{"formula": "hydroxylated (111)-oriented slab of bixbyite In2O3 with 3.4 bridged OH groups per nm²", "case": "N atom (in C8H25HfN4; bonded to 2 C and Hf, and to In of the surface) of reacted Hf(NMe2)4 (turned into C8H25HfN4 (with H from the slab, on In and O)), coverage 0.56 × 10¹⁴ cm⁻²", "xc": "PBEsol ΔSCF on r²SCAN+rVV10 geometries", "remark": "its lab check passed, but had no case like this; other products may be lower", "core-level N 1s binding energy (from the vacuum level of the adsorbate-free surface, calibrated to one measured line) [eV]": 402.26}
{"formula": "pristine CoSi2(111) terminated by a complete Si–Co–Si triple layer", "case": "N atom (bonded to 2 C and Al, and to Si of the surface; one of 2 alike) of intact adsorbed Al(NMe2)3, coverage 0.91 × 10¹⁴ cm⁻²", "xc": "r²SCAN ΔSCF on r²SCAN+rVV10 geometries", "remark": "its lab check passed, but had no case like this", "core-level N 1s binding energy (from the Fermi level, calibrated to one measured line) [eV]": 398.97}
{"formula": "(-111) face of monoclinic-phase HfO2 hydroxylated to 2.3 terminal and 2.3 bridging OH nm⁻² with 2.3 coadsorbed H2O nm⁻²", "case": "N atom (in C6H18N3Sn; bonded to 2 C and Sn) of the adsorbed product of the step O-H* + Sn(NMe2)4 → O-Sn(NMe2)3* + HNMe2, coverage 0.76 × 10¹⁴ cm⁻²", "xc": "PBEsol ΔSCF on r²SCAN+rVV10 geometries", "remark": "its lab check passed, but had no case like this; the product may have lower forms", "core-level N 1s binding energy (from the vacuum level of the adsorbate-free surface, calibrated to one measured line) [eV]": 402.52}
{"formula": "bare TiN (100) substrate", "case": "surface N atom (bonded to 5 Ti, and to Ti of the adsorbate; level with the adsorbate-free surface's top heavy atom) beside intact adsorbed TiF4, coverage 0.86 × 10¹⁴ cm⁻²", "xc": "r²SCAN ΔSCF on r²SCAN+rVV10 geometries", "remark": "its lab check passed, but had no case like this", "core-level N 1s binding energy (from the Fermi level, calibrated to one measured line) [eV]": 397.63, "core-level N 1s binding-energy shift (relative to the substrate's own line) [eV]": 0.42, "initial-state part of the N 1s shift (relative to the substrate's own line) [eV]": 0.34, "final-state (screening) part of the N 1s shift (relative to the substrate's own line) [eV]": 0.08}
{"formula": "monoclinic HfO2(010) sandwiched between Pt(111) electrodes", "case": "added N atom (bonded to 3 Pt at 2.03 to 2.11 Å and 2 Hf at 2.36 to 2.74 Å; 1.2 Å outside the electrode's outer plane) at interstitial N (1.2 Å outside the electrode's outer plane) in a stack", "xc": "r²SCAN ΔSCF", "remark": "atoms' shifts narrowly missed their lab check; one small model of the interface; the oxide's binding energies are probably too high", "core-level N 1s binding energy (from the Fermi level, calibrated to one measured line) [eV]": 397.36}
{"formula": "Si0.5Ge0.5(100), with OH on each dimer's Si and H on its Ge, on alternate sides of the row", "case": "N atom (in C8H26N4Sn; bonded to H, 2 C and Sn; donating an H bond to O; N-C 1.47 Å, N-Sn 2.44 Å) of reacted Sn(NMe2)4 (turned into C8H26N4Sn (with H2 from the slab, on Ge)), coverage 0.82 per nm²", "xc": "PBEsol ΔSCF on r²SCAN+rVV10 geometries", "remark": "its lab check passed, but had no case like this; one random arrangement of the alloy; other products may be lower", "core-level N 1s binding energy (from the vacuum level of the adsorbate-free surface, calibrated to one measured line) [eV]": 404.32}
{"formula": "Ru(0001), with a full layer of H in fcc hollows", "case": "N atom (in C16H41HfN4, which has no bond to the surface; bonded to 2 C and Hf; one of 3 alike) of reacted Hf(NEt2)4 (turned into C16H41HfN4 (with H from the slab, with no bond to the surface)), coverage 0.63 per nm²", "xc": "PBEsol ΔSCF on r²SCAN+rVV10 geometries", "remark": "its lab check passed, but had no case like this; other products may be lower; the hole is probably overscreened in this small cell", "core-level N 1s binding energy (from the Fermi level, calibrated to one measured line) [eV]": 398.69}
{"formula": "hydroxylated (0001) surface of α-Al2O3 with a bridging OH density of 15.3 nm⁻²", "case": "N atom (in C4H12N2Sb; bonded to 2 C and Sb; accepting an H bond from O; one of 2 alike) of the adsorbed product of the step O-H* + Sb(NMe2)3 → O-Sb(NMe2)2* + HNMe2, coverage 0.73 × 10¹⁴ cm⁻²", "xc": "PBEsol ΔSCF on r²SCAN+rVV10 geometries", "remark": "its lab check passed, but had no case like this; the product may have lower forms; less sure, as electrons probably drifted into a level that the hole pulls down", "core-level N 1s binding energy (from the vacuum level of the adsorbate-free surface, calibrated to one measured line) [eV]": 402.74}
{"formula": "bare Pt(111)", "case": "N atom (in C6H18HfN3; bonded to 2 C and Hf; one of 2 alike) of the adsorbed product of the step Hf(NMe2)4 → Hf(NMe2)3* + NMe2*, coverage 0.94 per nm²", "xc": "PBEsol ΔSCF on r²SCAN+rVV10 geometries", "remark": "its lab check passed, but had no case like this; the program warned about the relaxation's electronic state; the product may have lower forms", "core-level N 1s binding energy (from the Fermi level, calibrated to one measured line) [eV]": 397.69}
{"formula": "bare β-Si3N4(10-10)", "case": "surface N atom (bonded to 3 Si; 2.0 Å below the adsorbate-free surface's top heavy atom; N-Si 1.74 to 1.76 Å) beside intact adsorbed Hf(NMe2)4, coverage 0.76 per nm²", "xc": "PBEsol ΔSCF on r²SCAN+rVV10 geometries", "remark": "its lab check passed, but had no case like this; at best metastable, as a reacted form is lower; a bond of the surface opens", "core-level N 1s binding energy (from the vacuum level of the adsorbate-free surface, calibrated to one measured line) [eV]": 403.13, "core-level N 1s binding-energy shift (relative to the substrate's own line) [eV]": -0.53}
{"formula": "NH2/H-terminated AlN(10-10) (one NH2 on each top-layer Al, one H on each top-layer N)", "case": "surface N atom (bonded to 2 H and Al, and to Zr of the adsorbate; 0.1 Å above the adsorbate-free surface's top heavy atom; one of 2 alike) beside intact adsorbed ZrCl4, coverage 1.08 × 10¹⁴ cm⁻²", "xc": "PBEsol ΔSCF on r²SCAN+rVV10 geometries", "remark": "its lab check passed, but had no case like this", "core-level N 1s binding energy (from the vacuum level of the adsorbate-free surface, calibrated to one measured line) [eV]": 402.55, "core-level N 1s binding-energy shift (relative to the substrate's own line) [eV]": 1.61}
{"formula": "α-cristobalite SiO2(101) slab with single (Q3) silanols at a coverage of 4.9 nm⁻²", "case": "N atom (in C6H17HfN2S; bonded to 2 C and Hf; one of 2 alike) of the adsorbed product of the step O-Hf(NEtMe)3* + H2S → O-Hf(NEtMe)2(SH)* + HNEtMe (earlier: Hf(NEtMe)4 binds at O-H and loses NEtMe as HNEtMe), coverage 0.61 × 10¹⁴ cm⁻²", "xc": "r²SCAN ΔSCF on r²SCAN+rVV10 geometries", "remark": "its lab check passed, but had no case like this; the product may have lower forms", "core-level N 1s binding energy (from the vacuum level of the adsorbate-free surface, calibrated to one measured line) [eV]": 402.76}
{"formula": "clean, distorted cubic TaN(100) surface", "case": "surface N atom (bonded to 4 Ta, and to Si of the adsorbate; 0.3 Å above the adsorbate-free surface's top heavy atom) beside intact adsorbed SiH2Cl2, coverage 0.65 × 10¹⁴ cm⁻²", "xc": "r²SCAN ΔSCF on r²SCAN+rVV10 geometries", "remark": "its lab check passed, but had no case like this; the thin slab distorts; the surface is metastable, as it has a lower form; the slab is probably too thin, so it may be 0.4 eV off; at best metastable, as a reacted form is lower", "core-level N 1s binding energy (from the Fermi level, calibrated to one measured line) [eV]": 398.31, "core-level N 1s binding-energy shift (relative to the substrate's own line) [eV]": -0.11, "initial-state part of the N 1s shift (relative to the substrate's own line) [eV]": -0.48, "final-state (screening) part of the N 1s shift (relative to the substrate's own line) [eV]": 0.37}
{"formula": "(NH2 + H)/Si(100)-(2×1) (one pair per dimer, all NH2 on one side of the row)", "case": "surface N atom (bonded to 2 H and Si, and to Al of the adsorbate; donating an H bond to N; 0.1 Å below the adsorbate-free surface's top heavy atom) beside intact adsorbed AlEt3, coverage 0.85 × 10¹⁴ cm⁻²", "xc": "HSE06 ΔSCF on r²SCAN+rVV10 geometries", "remark": "its lab check passed, but had no case like this", "core-level N 1s binding energy (from the vacuum level of the adsorbate-free surface, calibrated to one measured line) [eV]": 403.18}
{"formula": "W(110), with half a layer of O in threefold hollows (2×1)", "case": "N atom (in C6H18HfN3; bonded to 2 C and Hf, and to W of the surface) of the adsorbed product of the step Hf(NMe2)4 → Hf(NMe2)3* + NMe2*, coverage 0.88 per nm²", "xc": "r²SCAN ΔSCF on r²SCAN+rVV10 geometries", "remark": "its lab check passed, but had no case like this; the product may have lower forms", "core-level N 1s binding energy (from the Fermi level, calibrated to one measured line) [eV]": 398.31}
{"formula": "TiN(001)/m-ZrO2(010)/TiN(001) stack with 5.5 extra O atoms per nm²", "case": "N atom (bonded to 5 Ti at 1.97 to 2.37 Å; 3.1 Å from the defect's centre; in the electrode's outer plane) at O on N's site (in the electrode's outer plane) in a stack", "xc": "LAK ΔSCF on r²SCAN geometries", "remark": "atoms' shifts narrowly missed their lab check; one small model of the interface", "core-level N 1s binding energy (from the Fermi level, calibrated to one measured line) [eV]": 396.19, "core-level N 1s binding-energy shift (relative to the mean line inside the electrode without the defect) [eV]": -0.92}